Within r²SCAN+U shifted to the HSE06 gap, orthorhombic Fe1 K2 O4 (space group #62) is found to have a direct optical absorption onset E_onset at 1 μm⁻¹ of 3.53 eV, a calculated onset energy in excess of the band gap Eg of 0.02 eV, a direct optical absorption onset E_onset at 10 μm⁻¹ of 3.67 eV, a linear absorption coefficient (direct transitions, 589 nm) of 0.00 per μm and a theoretical maximum power conversion efficiency of a 0.5 μm thick solar cell from direct absorption of 1.2 %.
Within r²SCAN, tetragonal B1 Ca1 Cu1 N1 (space group #129) is found to have an ε2^inter(3 eV) of 4.9 and an ε2^inter(5 eV) of 3.7.
Within r²SCAN, Ca2Ni3CuGa4 (space group P-4m2) is found to have a partial DOS of Ca 3d states at EF per eV and Ca atom of 0.38, a partial DOS of Ni 3d states at EF per eV and Ni atom of 0.56, a partial DOS of Cu 3d states at EF per eV and Cu atom of 0.11, a partial DOS of Ga 4s states at EF per eV and Ga atom of 0.067 and a partial DOS of Ga 4p states at EF per eV and Ga atom of 0.47.
rhombohedral K3 Li1 S8 Zr3 (space group #166) was studied in r²SCAN, where its dNN(Zr–S) equals 2.56 Å, its dNN(Li–S) equals 2.67 Å and its dNN(K–S) equals 3.11 Å.